First-principles data

rutile TiO2 with 2 Al for Ti and 1 O vacancy in 8 formula units, lowest arrangement found, (100) film at +1% biaxial strain, space group P1, the ideal rutile cell's axes, single domain at 0 K and fixed strain
functional: DFT-PBEsol
remark: the same calculation in r2SCAN+rVV10 missed its lab check; undoped rutile TiO2 comes out much too soft
smallest principal value of the zero-frequency dielectric tensor: 27.0
middle eigenvalue of ε_static: 30.6
largest principal static dielectric constant: 90.6

SrTiO3 perovskite, pseudomorphic (110) layer, in-plane strain εxx = εyy = 0%, R3c, pseudocubic axes b ≥ a, one domain, constant-strain conditions at 0 K
functional: r2SCAN+rVV10 with PBEsol's Born charges and ε∞
remark: this method missed its lab check; a very soft mode makes the permittivity uncertain normal to the film; functionals disagree over twofold along one direction; functionals disagree on how polar it is; the cell is polar, so this may be a frozen ferroelectric's response; its symmetry isn't settled; omits the quantum motion that keeps real SrTiO3 non-polar
smallest principal value of the zero-frequency dielectric tensor: 325
lower bound on the middle principal static permittivity: 420
lower bound on the highest principal static permittivity: 510